Calculations on Mo3Ni (space group Pm-3m) with PBEsol (remark: doubtful) yield a polycrystalline shear wave velocity of 2.901 km s⁻¹ and an elastic Debye temperature θ_D of 402.4 K.